Within PBEsol on HSE06 geometries, the N_O defect in cubic Y₂O₃ (Q = +3, S = 1, ~C1) (remark: this charge is never the stable one) is found to have a net spin on all the N atoms of 1.19 electrons, a net spin on all the O atoms of 0.73 electrons and a net spin on all the Y atoms of 0.08 electrons. Within r2SCAN+rVV10, the band of the twist of NH2 bonded to N and Ru (mixed with the rock of NH2 bonded to N and Ru; one mode per cell) at the reacting site after the step N2H4 → NHNH2* + H* (N2H4 dissociates at a bond to H) on Ru(0001) with no preadsorbed species (supercell cross-section 1.0 nm²) (remark: not checked against measurements; the product may have lower forms) is found to have an infrared intensity (per cell, field normal to the surface) of 0.0 km/mol. The Hᵢ defect in cassiterite (SnO₂) (charge +1, Cs symmetry, local vibrational mode: the 3rd highest of 3, a bend or wag of H across its bond to O) was studied in r2SCAN meta-GGA, where its harmonic wavenumber equals 868 cm-1 and its harmonic wavenumber (¹⁸O in place of ¹⁶O at an O 0.99 Å from the defect's H) equals 863 cm-1. Within optB88-vdW//rev-vdW-DF2, Rh(cyclo[CCHCHCHCH])(C2H4)2 adsorbed on Si-terminated MnP-type RhSi(011) (axes b < a < c) (remark: the same calculation in rev-vdW-DF2 missed its lab check) is found to have a formation energy (against Rh(s), CH4(g) and H2(g)) of 8.65 eV.